First-principles data

Within r²SCAN with half a core hole, an O atom (neighbours In at 2.10 Å (which has 5 O), In at 2.15 Å (5 O), In at 2.17 Å (6 O), In at 2.18 Å (6 O)) in amorphous-phase In$_2$O$_3$ (melt-quench model no. 6, without defects, 1 eV smearing, energy calibration from the experimental ZnO peak position) (remark: not checked against measurements; a learned potential made the glass) is found to have a peak cross-section of the O K-edge absorption (1st of 3 peaks) of 1.44 Mb, a peak cross-section of the O K-edge absorption (2nd of 3 peaks) of 0.70 Mb and a peak cross-section of the O K-edge absorption (3rd of 3 peaks) of 0.82 Mb.

An O atom (neighbours Ga at 1.86 Å (which has 4 O), Ga at 1.86 Å (5 O), In at 2.25 Å (6 O)) in amorphous indium gallium zinc oxide with an atomic ratio of In:Ga:Zn = 1:2:1 (melt-quench model no. 7, without defects, 1 eV smearing, energy calibration from the experimental ZnO peak position) was studied in r²SCAN with a full core hole (remark: not checked against measurements; a learned potential made the glass), where its peak cross-section of the O K-edge absorption (1st of 2 peaks) equals 1.07 Mb and its peak cross-section of the O K-edge absorption (2nd of 2 peaks) equals 1.00 Mb.